Within LDA, Ta4CP3 [Pm-3m] is found to have a mean density of states in a window of roughly ±0.4 eV centred on E$_{F}$ of 0.549 states/eV per atom.
Within PBEsol, C15 HfZn$_{2}$ [Fd-3m, No. 227] (remark: doubtful) is found to have a mean density of states in a window of roughly ±0.4 eV centred on E$_{F}$ of 0.883 states/eV per atom.
Within r²SCAN, the point defect Cr$_{V}$ (site 2 of 2) in trigonal TaNb$_{2}$V$_{2}$N$_{5}$ [P3m1, No. 156] (25% Cr doping) (remark: doubtful: the average over energy may be far from the value at the Fermi level itself, and can even change the other way) is found to have a mean density of states in a window of roughly ±0.4 eV centred on E$_{F}$ of 0.229 states/eV per atom.
Within r2SCAN+D3(BJ), monoclinic Hf$_{2}$Sn$_{2}$S$_{3}$Te$_{4}$Se [Pm, No. 6] is found to have a mean density of states in a window of roughly ±0.4 eV centred on E$_{F}$ of 0.249 states/eV per atom and a ΔE$_{mix}$ vs. Pm Hf$_{2}$Sn$_{2}$S$_{3}$Se$_{5}$ and Pm Hf$_{2}$Sn$_{2}$S$_{3}$Te$_{5}$ of -6.619 meV atom⁻¹.
Within PBE+D3(BJ), the point defect Te$_{Se}$ (site 1 of 3) in trigonal Pt$_{2}$SSe$_{3}$ [P3m1, No. 156] (1 in every 12 substituted) is found to have a mean density of states in a window of roughly ±0.4 eV centred on E$_{F}$ of 0.251 states/eV per atom.
Within PBE+D3(BJ), P substituting for Se (site 1 of 3) in W3MoSe3Te5 [Pm] (1 in 6) is found to have a mean density of states in a window of roughly ±0.4 eV centred on E$_{F}$ of 0.321 states/eV per atom.
The point defect Pb$_{Ge}$ in cubic Si$_{4}$Ge$_{3}$C [P-43m, No. 215] (1 in every 12 substituted) was studied in GFN1-xTB (tight binding), where its mean density of states in a window of roughly ±0.4 eV centred on E$_{F}$ equals 0.209 states/eV per atom.
Within r²SCAN, the point defect Ta$_{Hf}$ in FeB-type HfSi (1 in every 16 substituted) is found to have a mean density of states in a window of roughly ±0.4 eV centred on E$_{F}$ of 0.261 states/eV per atom.
HfNbW₄Zr₂Si₈ [Pm] was studied in r²SCAN, where its mean density of states in a window of roughly ±0.4 eV centred on E$_{F}$ equals 0.457 states/eV per atom and its ΔE$_{mix}$ vs. Pm HfW$_{2}$ZrSi$_{4}$ and Pm NbW$_{2}$ZrSi$_{4}$ equals 0.946 meV atom⁻¹.
monoclinic TaNb$_{3}$Se$_{8}$ [P2/m, No. 10] was studied in GFN1-xTB (tight binding), where its mean density of states in a window of roughly ±0.4 eV centred on E$_{F}$ equals 1.223 states/eV per atom.
The point defect N$_{C}$[0] in hexagonal CrMo$_{3}$C$_{2}$N$_{2}$ [P-6m2, No. 187] (supercell size: 32 atoms) was studied in PBE, where its mean density of states in a window of roughly ±0.4 eV centred on E$_{F}$ equals 0.419 states/eV per atom.
The point defect Fe$_{W}$ (site 2 of 2) in trigonal NbW$_{2}$Mo$_{2}$C$_{5}$ [P3m1, No. 156] (1 in every 8 substituted) was studied in PBEsol, where its mean density of states in a window of roughly ±0.4 eV centred on E$_{F}$ equals 0.288 states/eV per atom.
Within PBEsol, orthorhombic In$_{2}$CdSnO$_{4}$ [Pmm2, No. 25] is found to have a mean density of states in a window of roughly ±0.4 eV centred on E$_{F}$ of 0.185 states/eV per atom.
GaAl3N2As2 [R3m] was studied in SCAN, where its mean density of states in a window of roughly ±0.4 eV centred on E$_{F}$ equals 0.147 states/eV per atom.
The point defect Pt$_{i}$[0] in orthorhombic PtGe$_{2}$ [Pnnm, No. 58] (supercell size: 24 atoms) was studied in PBEsol, where its mean density of states in a window of roughly ±0.4 eV centred on E$_{F}$ equals 0.324 states/eV per atom.
Within PBE, the point defect Al$_{Cd}$ in rhombohedral CdSnAs$_{2}$ [R-3m, No. 166] (1 in every 7 substituted) is found to have a mean density of states in a window of roughly ±0.4 eV centred on E$_{F}$ of 0.479 states/eV per atom.